Calculated properties

Q: What does r2SCAN give for Na₃Li₃Al₂F₁₂ (space group Ia-3d)?
A: The main component Vzz of the EFG tensor at F is 6.01 ×10²¹ V/m² and the EFG asymmetry parameter η at the F site is 0.13.